{"compound": "Cr3 Ni1 P4", "space_group": "Cm", "method": "DFT (PBEsol)", "density of states within about 0.4 eV of the Fermi level [states/eV per atom]": 0.799, "spin polarisation near the Fermi level [%]": 4.35, "largest spin moment on one atom [μB]": 0.854, "energy relative to the Pm order [meV/atom]": 37.00}
{"compound": "C4 Hf1 Nb1 Ta1 Ti1", "space_group": "P1̄", "system": "-2.4% biaxial strain in (100), no Poisson relaxation", "method": "DFT (r2SCAN)", "density of states within about 0.4 eV of the Fermi level [states/eV per atom]": 0.264, "energy relative to the unstrained cell [meV/atom]": 30.15, "mean in-plane stress, positive in tension [GPa]": -18.90}